B3LYP-D4/C-PCM predicts that the third intermediate in the aqueous cleavage of the Si-N bond of Si(NH2)3-NHSiH3 (a cluster model of silicon nitride) by water (helped by HF) (3 further explicit waters, etchant at 1 mol/L, associative path; at this point: adduct) has a r(Si–N_leaving) of 2.011 angstrom, a Si–O distance to the incoming group of 1.660 angstrom and an entering group–reaction centre–leaving group bond angle of 88 degrees.
B3LYP-D4/C-PCM predicts that the first transition state in the aqueous cleavage of the Si-N bond of Si(NH2)2-NH in the ring Si(NH2)2NH(SiH2NH) (a cluster model of silicon nitride) by water (3 further explicit waters, in pure water, associative path; at this point: Si-O forms and H transfer) has a r(Si–N_leaving) of 1.726 angstrom, a magnitude of the imaginary wavenumber of 50 cm^-1, a forming Si–O bond distance of 2.786 angstrom and an angle between the forming bond and the leaving-group bond of 167 degrees.
B3LYP-D4/C-PCM predicts that the fifth transition state in the aqueous cleavage of the Si-N bond of Si(NH2)3-NHSi(OH)3 (a cluster model of silicon nitride) by water (3 further explicit waters, in pure water, associative path; at this point: Si-N breaks) has a r(Si–N_leaving) of 2.757 angstrom and a magnitude of the imaginary wavenumber of 41 cm^-1.
B3LYP-D4/C-PCM gives the intermediate in the aqueous cleavage of the Si-N bond of Si(NH2)(OH)2-NH2 (a cluster model of silicon nitride) by HF (3 further explicit waters, etchant at 1 mol/L, associative path; at this point: adduct) a r(Si–N_leaving) of 1.959 angstrom, a Si–F distance to the incoming group of 1.713 angstrom and an entering group–reaction centre–leaving group bond angle of 178 degrees.
B3LYP-D4/C-PCM gives the third TS of OH⁻-induced Si–N bond scission in aqueous Si(NH2)2F-NHSiH3 (a molecular model of silicon nitride) (4 further explicit waters, etchant at 1 mol/L, associative path; at this point: Si-N breaks and H transfer) a r(Si–N_leaving) of 2.423 angstrom and a magnitude of the imaginary wavenumber of 138 cm^-1.
B3LYP-D4/C-PCM gives the third transition state in the aqueous cleavage of the Si-N bond of Si(NHSiH3)2(OH)-NHSiH3 (a cluster model of silicon nitride) by OH⁻ with N(CH3)4⁺ (3 further explicit waters, etchant at 1 mol/L, its parts already together, associative path; at this point: Si-N breaks) a r(Si–N_leaving) of 2.549 angstrom and a magnitude of the imaginary wavenumber of 130 cm^-1.
B3LYP-D4/C-PCM gives the intermediate in the aqueous cleavage of the Si-N bond of Si(OH)3-NHSiH3 (a cluster model of silicon nitride) by two HF (3 further explicit waters, etchant at 1 mol/L, its parts already together, associative path; at this point: adduct) a r(Si–N_leaving) of 1.989 angstrom, a Si–F distance to the incoming group of 1.700 angstrom and an entering group–reaction centre–leaving group bond angle of 177 degrees.
B3LYP-D4/C-PCM gives the second intermediate that forms as the HF2⁻ ion splits the Si–N bond of an aqueous Si(NHSiH3)2(OH)-NHSiH3 cluster used to model Si3N4 (3 further explicit waters, etchant at 1 mol/L, associative path; at this point: adduct) a r(Si–N_leaving) of 1.998 angstrom, a Si–F distance to the incoming group of 1.736 angstrom and an entering group–reaction centre–leaving group bond angle of 176 degrees.
B3LYP-D4/C-PCM gives the third intermediate in the aqueous cleavage of the Si-N bond of Si(NHSiH3)(NH2)2-NH2 (a cluster model of silicon nitride) by H3PO4 (3 further explicit waters, etchant at 1 mol/L, associative path; at this point: adduct) a r(Si–N_leaving) of 1.938 angstrom, a Si–O distance to the incoming group of 1.638 angstrom and an entering group–reaction centre–leaving group bond angle of 92 degrees.
ωB97X-D3(BJ) gives the gas-phase reaction MoOF4 + Si(NH2)(OSiH3)3 → Mo(OSi(OSiH3)3)(NH2)F4 (second reactant: a molecular model of an amino group on oxide; surface modeled: silicon oxynitride) an internuclear distance R(Si-N) of the ruptured bond in the reaction product of 3.51 angstrom, a residual Si···N Mayer bond order in the product after cleavage of that bond of 0.00, a new Mo–N bond length in the product of 1.91 angstrom, a Mo–N Mayer bond order in the product (new bond) of 1.38, a new Si–O bond length in the product of 1.68 angstrom and a Si–O Mayer bond order in the product (new bond) of 0.95.
B3LYP-D4/C-PCM gives the first transition state in the aqueous cleavage of the Si-N bond of Si(NHSiH3)2(NH2)-NH2 (a cluster model of silicon nitride) by water (3 further explicit waters, in pure water, associative path; at this point: Si-O forms) a r(Si–N_leaving) of 1.849 angstrom, a magnitude of the imaginary wavenumber of 114 cm^-1, a forming Si–O bond distance of 2.622 angstrom and an angle between the forming bond and the leaving-group bond of 75 degrees.
B3LYP-D4/C-PCM predicts that the first transition state in the aqueous cleavage of the Si-N bond of Si(NH2)2-NH in the ring Si(NH2)2NH(SiH2NH) (a cluster model of silicon nitride) by HF2⁻ (3 further explicit waters, etchant at 1 mol/L, associative path; at this point: Si-F forms) has a r(Si–N_leaving) of 1.748 angstrom, a magnitude of the imaginary wavenumber of 110 cm^-1, a forming Si–F bond distance of 2.513 angstrom and an angle between the forming bond and the leaving-group bond of 164 degrees.
B3LYP-D4/C-PCM gives the second intermediate in the aqueous cleavage of the Si-N bond of SiCl(OH)2-NHSiH3 (a cluster model of nitride with leftover Cl) by HF (3 further explicit waters, etchant at 1 mol/L, associative path; at this point: adduct) a r(Si–N_leaving) of 1.956 angstrom, a Si–F distance to the incoming group of 1.630 angstrom and an entering group–reaction centre–leaving group bond angle of 88 degrees.
B3LYP-D4/C-PCM gives the second transition state in the aqueous cleavage of the Si-N bond of SiH(NH2)2-NHSiH3 (a cluster model of hydrogen-rich nitride or polysilazane) by acid hydrolysis with H3O⁺ (3 further explicit waters, etchant at 1 mol/L, associative path; at this point: H transfer) a r(Si–N_leaving) of 1.733 angstrom and a magnitude of the imaginary wavenumber of 566 cm^-1.
B3LYP-D4/C-PCM predicts that the fourth transition state in the aqueous cleavage of the Si-N bond of Si(NHSiH3)3-NH2 (a cluster model of silicon nitride) by HF with H3PO4 (3 further explicit waters, etchant at 1 mol/L, its parts already together, associative path; at this point: Si-O breaks) has a r(Si–N_leaving) of 1.938 angstrom and a magnitude of the imaginary wavenumber of 48 cm^-1.
B3LYP-D4/C-PCM gives the first transition state in the aqueous cleavage of the Si-N bond of Si(OH)3-NHSiH3 (a cluster model of silicon nitride) by water (3 further explicit waters, in pure water, associative path; at this point: Si-O forms and 2 H transfers) a r(Si–N_leaving) of 1.937 angstrom, a magnitude of the imaginary wavenumber of 860 cm^-1, a forming Si–O bond distance of 2.083 angstrom and an angle between the forming bond and the leaving-group bond of 175 degrees.
B3LYP-D4/C-PCM predicts that the intermediate in the aqueous cleavage of the Si-N bond of SiH-NH at a corner of the cage Si4(NH)6, whose other corners bear H (a cluster model of silicon nitride) by HF with H3O⁺ (3 further explicit waters, etchant at 1 mol/L, its parts already together, associative path; at this point: adduct) has a r(Si–N_leaving) of 2.186 angstrom, a Si–F distance to the incoming group of 1.707 angstrom and an entering group–reaction centre–leaving group bond angle of 172 degrees.
B3LYP-D4/C-PCM gives the second intermediate that forms as the H2PO4⁻ ion splits the Si–N bond of an aqueous Si(NH2)3-NHSiH3 cluster used to model Si3N4 (3 further explicit waters, etchant at 1 mol/L, associative path; at this point: adduct) a r(Si–N_leaving) of 1.997 angstrom, a Si–O distance to the incoming group of 1.667 angstrom and an entering group–reaction centre–leaving group bond angle of 85 degrees.
B3LYP-D4/C-PCM gives the intermediate in the aqueous cleavage of the Si-N bond of Si(NHSiH3)3-NH2 (a cluster model of silicon nitride) by H2O2 (keeping its O-O bond) (3 further explicit waters, etchant at 1 mol/L, associative path; at this point: adduct) a r(Si–N_leaving) of 2.000 angstrom, a Si–O distance to the incoming group of 1.816 angstrom and an entering group–reaction centre–leaving group bond angle of 175 degrees.
ωB97X-D3(BJ) predicts that the TS for the gas-phase reaction of NH3 with Si(CH3)(OSiH3)3 to give CH4 and Si(NH2)(OSiH3)3 (singlet path; second reactant: a molecular model of a methyl; surface modeled: a low-k organosilicate) has a forming Si–N bond length of 1.85 angstrom and a Mayer bond order of the forming Si-N bond of 0.81.